Computed values

GGA-PBEsol run on Pb5CdSe3S3 (P4/mmm) finished: shear modulus (Hill average) = 28.80 GPa, Young's modulus (Hill average) = 73.75 GPa, elastic constant C11 = 95.49 GPa, elastic constant C12 = 56.97 GPa, elastic constant C13 = 16.57 GPa, elastic constant C33 = 132.4 GPa
r2SCAN meta-GGA run on Cu2SnS2Te (Imm2) finished: shear modulus (Hill average) = 26.58 GPa, Young's modulus (Hill average) = 70.05 GPa, Poisson's ratio (Hill average) = 0.318, longitudinal speed of sound in a polycrystal = 4.308 km/s, transverse speed of sound in a polycrystal = 2.226 km/s, elastic Debye temperature = 262.5 K
BLYP run on Cs2RuF6 (P-3m1) finished: shear modulus (Hill average) = 7.48 GPa, Young's modulus (Hill average) = 20.01 GPa, elastic constant C11 = 36.71 GPa, elastic constant C12 = 17.91 GPa, elastic constant C13 = 13.74 GPa, elastic constant C33 = 25.75 GPa
PET-OMAD-S (machine-learned potential) run on Ga5N2As2Sb (R3m) finished: shear modulus (Hill average) = 29.41 GPa, Young's modulus (Hill average) = 78.30 GPa, elastic constant C11 = 109.3 GPa, elastic constant C12 = 61.52 GPa, elastic constant C13 = 49.26 GPa, elastic constant C33 = 162.2 GPa
MACE-MPA-0 (machine-learned potential) run on Ag5BiO5 (C2/m) finished: shear modulus (Hill average) = 11.94 GPa, Young's modulus (Hill average) = 33.30 GPa, Poisson's ratio (Hill average) = 0.395, longitudinal speed of sound in a polycrystal = 2.887 km/s, transverse speed of sound in a polycrystal = 1.205 km/s, elastic Debye temperature = 163.8 K
MACE-MPA-0 (machine-learned potential) run on CaAuIn3 (I4mm) finished: shear modulus (Hill average) = 12.54 GPa, Young's modulus (Hill average) = 34.50 GPa, elastic constant C11 = 53.58 GPa, elastic constant C12 = 41.42 GPa, elastic constant C13 = 38.79 GPa, elastic constant C33 = 75.31 GPa
PET-OMat-S (machine-learned potential) run on PtNiSi (P4/nmm) finished: shear modulus (Hill average) = 62.40 GPa, Young's modulus (Hill average) = 170.3 GPa, elastic constant C11 = 259.6 GPa, elastic constant C12 = 182.1 GPa, elastic constant C13 = 163.6 GPa, elastic constant C33 = 358.4 GPa
r2SCAN meta-GGA run on Mg3Zn2S2Te3 (Imm2) finished: shear modulus (Hill average) = 18.64 GPa, Young's modulus (Hill average) = 49.73 GPa, Poisson's ratio (Hill average) = 0.334, longitudinal speed of sound in a polycrystal = 4.334 km/s, transverse speed of sound in a polycrystal = 2.165 km/s
PET-OMat-S (machine-learned potential) run on FeCoSi (P3m1) finished: shear modulus (Hill average) = 77.73 GPa, Young's modulus (Hill average) = 206.4 GPa, elastic constant C11 = 332.7 GPa, elastic constant C12 = 151.2 GPa, elastic constant C13 = 116.6 GPa, elastic constant C33 = 360.3 GPa
PET-OMAD-S (machine-learned potential) run on Ag2HfS2Se (C2/m) finished: shear modulus (Hill average) = 11.97 GPa, Young's modulus (Hill average) = 32.26 GPa, Poisson's ratio (Hill average) = 0.347, longitudinal speed of sound in a polycrystal = 2.749 km/s, transverse speed of sound in a polycrystal = 1.331 km/s, elastic Debye temperature = 158.9 K
EAM (force field) run on TaTiPt10 (C2/m) finished: shear modulus (Hill average) = 45.57 GPa, Young's modulus (Hill average) = 128.3 GPa, Poisson's ratio (Hill average) = 0.408, longitudinal speed of sound in a polycrystal = 3.882 km/s, transverse speed of sound in a polycrystal = 1.528 km/s, elastic Debye temperature = 207.0 K
MACE-MPA-0 (machine-learned potential) run on MgBeZn2Se4 (Aem2) finished: shear modulus (Hill average) = 27.17 GPa, Young's modulus (Hill average) = 70.70 GPa, highest zone-centre vibration of the computed cell = 469.6 cm⁻¹, energy relative to the I-42m order = 4.619 meV/atom, Poisson's ratio (Hill average) = 0.301, longitudinal speed of sound in a polycrystal = 4.676 km/s